GGA-PBEsol gives Hf2AlN in Immm, orthorhombic a calculated VBM–CBM gap of 0.00 eV.
HSE12s+SOC predicts that HfCoZn in Cmcm, orthorhombic (-0.75% uniaxial strain along [100]) has a DOS within ~0.2 eV of EF of 0.485 states/eV per atom.
GGA-PBEsol predicts that In2Ga5AlP8 in P3m1 (remark: without LO-TO splitting) has a maximum zone-center phonon frequency (no LO-TO splitting) of 444 cm-1.
PET-OMat-S (machine-learned potential) gives GeSi11 in P-4m2, tetragonal a volume per atom of 20.7 Å³/atom.
AM05 gives Ag2PtCuAl2 in C2, monoclinic a formation energy from the elements of -0.30 eV atom⁻¹.
MS0 gives CoMn2Ni in P4/mmm (on the lattice of CoPt2Ni) a DOS within ~0.2 eV of EF of 0.398 states/eV per atom, an average electron speed at the Fermi level of 5.058 10⁵ m/s, a spin polarization near the Fermi level of -21.03 % and a largest on-site spin moment of 3.796 μB.
GFN1-xTB (tight binding) predicts that ordered Sn0.25Si0.25Ge0.5 in Pmn21, orthorhombic has a highest Gamma-point phonon wavenumber of the calculated cell of 344.8 cm-1 and an energy relative to the composition-weighted average of SnGe3 and SnSi3 in their Pmn21 forms of -62.72 meV per atom.
GGA-PBEsol gives Li2TlBiBr6 in R-3, rhombohedral a frequency of the lowest Γ-point optical mode (negative values denote imaginary frequencies) of 32.33 cm-1, an orientationally averaged electronic relative permittivity εr,∞ of 4.187 and a directionally averaged long-wavelength refractive index of 2.046.
DFT-LDA gives MgGaN in P4/nmm, tetragonal a calculated VBM–CBM gap of 0.00 eV.
GGA-PBEsol gives Cu2HgPbTe4 in I-42m, tetragonal a second-order elastic constant C33 of 62.39 GPa, a second-order elastic constant C44 of 21.70 GPa, a Hill-averaged Poisson ratio of 0.354, an aggregate compressional wave velocity VP of 3.112 km/s, a transverse acoustic velocity vT in polycrystalline form of 1.479 km/s and a Debye temperature from elastic constants of 158.9 K.
GGA-PBEsol gives Cu3VS3Se in R3m, rhombohedral a bulk modulus B0 of 48 GPa.
WC+SOC gives MgHfCu2Ga2 in P-3m1 a DOS within ~0.2 eV of EF of 0.282 states/eV per atom.
PET-OMat-S (machine-learned potential) gives GdCuO2 in P63/mmc (at 3 GPa) a volume per atom of 15.9 Å³/atom.
DFT-LDA predicts that RbGeH2 in C2, monoclinic has a formation energy from the elements of -0.21 eV atom⁻¹.
PBEsol+D3(BJ) gives Al4As3Bi in P-43m a volume per atom of 24.3 Å³/atom.
AM05 gives Mg5Sc3 in I4/mmm, tetragonal (remark: doubtful: it includes the strain energy of another functional's geometry) a formation energy from the elements of -0.03 eV atom⁻¹.